Calculated properties

Y2LuScO6 in P-6m2, N substitutional on O (next to 3 Lu), 1 in 18 | DFT (PBEsol) | substitutional energy 5.28 eV
Nb4ZnAlC2 in P-6m2, O substitutional on C, 1 in 8 | r2SCAN meta-GGA | substitutional energy -1.38 eV
TaRu2In in P4/mmm, Pb substituting for In, 1 in 8 | r2SCAN+rVV10 | substitutional energy 1.83 eV
ZrTa5Al2C4 in P-3m1, Nb substitutional on Ta (site 3 of 3), 1 in 20 | HSE06 hybrid DFT | substitutional energy 0.11 eV